We ran optB88-vdW//r²SCAN+rVV10 on the reaction O-H* + Ru(acac)3 → O-Ru(acac)2* + Hacac (Ru(acac)3 = tris(acetylacetonato)ruthenium) at a full inhibitor layer of acetic acid (bound by AcOH + OH* → C2H3O2* + H2O; 0.7 per nm²) on methylated amorphous SiO2 (a model of SiOCH), with 2.8 Si-CH3 and 1.4 OH per nm² (1.45 nm² cell) (remark: not checked against measurements; crowded by its periodic images; one patch of a glass that a learned potential made; the slab may have a lower form) and found that its activation barrier (from the adsorbed state) is 2.38 eV.
We ran HSE06-D3(BJ)//r²SCAN+rVV10 on the etch step (*Si)SiBr3 + HF(g) + H2O(g) → *SiH + H2O(g) + SiBr3F(g) (HF breaking the last Si-Si back bond, with H2O as the proton's relay) on Si(111) with one H on each top Si atom (1.15 nm² surface cell) (remark: r2SCAN+rVV10 missed its lab check on barriers; a higher saddle may lie on the way; the saddle covers only a later part of the step) and found that its activation barrier (from the adsorbed state) is 2.11 eV and its transition-state energy (relative to the separated reactants) is 1.39 eV.